Simulation summary

crystal	case	functional	remark	result
amorphous Ga2O3 (a-Ga2O3)	Ga atom (bonded to 4 O at 1.83 to 1.90 Å), defect-free, quenched sample 8	r²SCAN with semicore states	such values missed their lab check; a learned potential made the glass	⁷¹Ga NMR quadrupolar coupling parameter C_Q 13.5 MHz
amorphous mixed oxide of indium, gallium and zinc in the atomic proportions 3:2:1	Ga atom (bonded to 5 O; 3.67 Å from the defect) at an O vacancy (charge 0; the missing O was bonded to 2 In, 1 Ga and 1 Zn; nearest metals Zn at 1.5 Å, Ga at 1.7 Å, In at 2.2 Å, In at 2.7 Å and In at 3.2 Å)	r2SCAN	such values missed their lab check; a learned potential made the glass	⁷¹Ga NMR quadrupolar coupling parameter C_Q 24.7 MHz; EFG asymmetry parameter η 0.59
amorphous mixed oxide of indium, gallium and zinc in the atomic proportions 1:3:2	Ga atom (bonded to 4 O at 1.81 to 1.92 Å), defect-free, quenched sample 8	r²SCAN with semicore states	such values missed their lab check; a learned potential made the glass	⁷¹Ga NMR quadrupolar coupling parameter C_Q 14.6 MHz
amorphous InGaZnO4	Ga atom (bonded to 4 O; 2.49 Å from the defect) at an O vacancy (charge +2; the missing O was bonded to 1 In, 1 Ga and 2 Zn; nearest metals Zn at 2.2 Å, Zn at 2.4 Å, Ga at 2.5 Å, In at 2.6 Å and Ga at 3.5 Å)	HSE06 on r²SCAN geometries	such values missed their lab check; a learned potential made the glass; the sign means little, as η is near 1	⁷¹Ga NMR quadrupolar coupling parameter C_Q -17.6 MHz
amorphous ternary oxide containing gallium and zinc in a mole ratio of 2 to 1	Ga atom (neighbours O at 1.91, 1.92, 2.11 and 2.17 Å; H at 1.54 Å; nearest metal Ga at 2.83 Å; 1.54 Å from the defect) at an O vacancy with one H 2.6 Å away (charge -1; as H on metal; the missing O was bonded to 3 Ga; the metals nearest to the vacant site are Ga at 1.4 Å, Ga at 1.6 Å, Ga at 2.2 Å, Ga at 3.4 Å and Zn at 3.4 Å)	r2SCAN	such values missed their lab check; a learned potential made the glass; metals trap two of the electrons; the sign means little, as η is near 1	⁷¹Ga NMR quadrupolar coupling parameter C_Q 39.8 MHz; EFG asymmetry parameter η 0.98
amorphous mixed oxide of indium, gallium and zinc in the atomic proportions 1:4:1	Ga atom (bonded to 4 O; 2.30 Å from the defect) at an O vacancy with one H 3.1 Å away (charge -1; as H on metal; the missing O was bonded to 3 Ga; the metals nearest to the vacant site are Ga at 1.6 Å, Ga at 2.3 Å, Ga at 2.6 Å, Ga at 3.0 Å and Zn at 3.2 Å)	HSE06 on r²SCAN geometries	such values missed their lab check; a learned potential made the glass; it may ionize in a larger cell; metals trap two of the electrons, and in HSE06 such forms are almost never as stable as charge +1; includes a lasting rearrangement of the glass	⁷¹Ga NMR quadrupolar coupling parameter C_Q -15.1 MHz
amorphous ternary oxide containing indium and gallium in a mole ratio of 1 to 5	Ga atom (with a share of the trapped electrons; neighbours O at 1.91, 1.94, 2.09 and 2.25 Å; nearest metal Ga at 2.65 Å; 1.48 Å from the defect) at an O vacancy (charge 0; the missing O was bonded to 3 Ga; nearest metals Ga at 1.5 Å, Ga at 1.6 Å, Ga at 2.1 Å, Ga at 3.3 Å and Ga at 3.4 Å)	r2SCAN	such values missed their lab check; a learned potential made the glass; the sign means little, as η is near 1	⁷¹Ga NMR quadrupolar coupling parameter C_Q -14.2 MHz; EFG asymmetry parameter η 0.95
amorphous mixed oxide of indium, gallium and zinc in the atomic proportions 1:2:1	Ga atom (bonded to 5 O at 1.83 to 2.01 Å), defect-free, quenched sample 8	LAK on r²SCAN geometries	such values missed their lab check; a learned potential made the glass	⁷¹Ga NMR quadrupolar coupling parameter C_Q -8.6 MHz
amorphous ternary oxide containing gallium and zinc in a mole ratio of 1 to 1	Ga atom (with a share of the trapped electrons; neighbours O at 1.87, 1.92 and 2.12 Å; nearest metal Ga at 2.59 Å; 4.32 Å from the defect) at interstitial H (charge -1; as a hydroxyl; nearest metals Zn at 2.2 Å, Zn at 2.4 Å, Ga at 2.5 Å, Ga at 3.0 Å and Ga at 3.0 Å)	LAK on r²SCAN geometries	such values missed their lab check; a learned potential made the glass; metals trap two of the electrons; includes a lasting rearrangement of the glass	⁷¹Ga NMR quadrupolar coupling parameter C_Q -34.8 MHz; EFG asymmetry parameter η 0.86
amorphous In-Ga-Zn oxide (In:Ga:Zn = 2:3:1)	Ga atom (bonded to 4 O; 3.09 Å from the defect) at interstitial H (charge -1; as H on metal; nearest metals Zn at 1.6 Å, Zn at 1.8 Å, In at 2.6 Å, Ga at 3.1 Å and Ga at 3.4 Å)	r2SCAN	such values missed their lab check; a learned potential made the glass; usually not the lowest form at this charge; includes a lasting rearrangement of the glass	⁷¹Ga NMR quadrupolar coupling parameter C_Q 18.9 MHz; EFG asymmetry parameter η 0.43
amorphous ternary oxide containing gallium and zinc in a mole ratio of 5 to 1	Ga atom (bonded to 5 O; 1.92 Å from the defect) at an O vacancy (charge +2; the missing O was bonded to 3 Ga; nearest metals Ga at 1.9 Å, Ga at 2.2 Å, Ga at 2.3 Å, Ga at 3.0 Å and Ga at 3.5 Å)	HSE06 on r²SCAN geometries	such values missed their lab check; a learned potential made the glass; the sign means little, as η is near 1	⁷¹Ga NMR quadrupolar coupling parameter C_Q 15.6 MHz
amorphous ternary oxide containing indium and gallium in a mole ratio of 2 to 1	Ga atom (bonded to 4 O; 3.29 Å from the defect) at an O vacancy holding two H (charge 0; as two H on metals; the missing O was bonded to 1 In and 2 Ga; nearest metals Ga at 2.0 Å, Ga at 2.1 Å, In at 2.4 Å, In at 2.9 Å and Ga at 3.6 Å)	r2SCAN	such values missed their lab check; a learned potential made the glass	⁷¹Ga NMR quadrupolar coupling parameter C_Q 14.7 MHz; EFG asymmetry parameter η 0.62